First-principles data

Compound; Case; Functional; Remark; Result
bare Mo(110) facet; reaction Mo(CO)6 → Mo(CO)5* + CO* (dissociative adsorption), A = 1.12 nm² per surface cell; rev-vdW-DF2//r2SCAN+rVV10; "r2SCAN+rVV10 missed its lab check on barriers; a higher saddle may lie on the way; the saddle covers only a later part of the step"; "activation barrier from the start of the path 0.05 eV; saddle-point energy relative to the separated reactants -4.72 eV; reverse activation barrier E_a(rev) 0.37 eV"
saddle-point configuration for an inward B hop at the Cu(111) surface; B coverage 2.0 atoms/nm², between the most stable subsurface sites at depths of up to 2.15 Å and 2.15–4.3 Å; rev-vdW-DF2; -; "h_B above the clean-surface top atomic plane -1.05 Å; d_min(B–Cu) 2.01 Å; net charge on boron (Bader partitioning) -0.12 e"
initial complex formed between WCl5 and HCOOH in the gas phase before protolytic cleavage to W(HCOO)Cl4 and HCl; multiplicity = 2; ωB97M-V//ωB97X-D3(BJ); "not checked against measurements; strong spin-orbit coupling is left out"; enthalpy relative to the separated reactants at 298 K -84.3 kJ/mol
ring species cyclo[C(CH3)CH2CH2CHCH] adsorbed on Si-terminated PtSi(011), axes ordered b < a < c; -; rev-vdW-DF2; -; "nearest-neighbour C_ads–Si_surf distance 1.92 Å; nearest-neighbour C_ads–Pt_surf distance 2.29 Å; largest C-C bond length inside the adsorbate 1.55 Å"